[PBEsol] AsGa4Sb3 (P-43m), under uniaxial strain of -2% in the [001] direction: N(E) within ~0.2 eV of EF = 0.020 states/eV per atom, elastic strain energy = 2.066 meV per atom, applied uniaxial stress (σ > 0 for tension) = -1.159 GPa
[r2SCAN] N11Na3V6 (P4bm), under uniaxial strain of -2% in the [100] direction: computed minimum direct energy gap = 1.399 eV
[PBEsol] lithium arsenide (Fm-3m): G_VRH = 35.07 GPa, polycrystalline Young's modulus (Hill) = 81.80 GPa, C11 = 61.17 GPa, C12 = 30.68 GPa, C44 = 60.63 GPa
[PBE] ilmenite-type zinc metagermanate: computed minimum direct energy gap = 2.266 eV